First-principles data

* amorphous phase of InGaZnO4 (3 K/ps quench), O atom (neighbours Ga at 1.90 Å (which has 4 O), Ga at 1.90 Å (4 O), Ga at 1.98 Å (4 O)), quenched structure 3, no defects, broadening of 1 eV, energy axis shifted so the ZnO peak matches experiment: r2SCAN with half a core hole (remark: such values missed their lab check; a learned potential made the glass) E_onset (O K-edge, σ = 0.25 Mb) 532.78 eV, absorption-weighted mean photon energy ⟨E⟩ at the O K edge from 528 to 548 eV 538.95 eV, O K-edge XAS peak position (1st of 2 peaks) 537.6 eV, O K-edge absorption peak energy (2nd of 2 peaks) 539.5 eV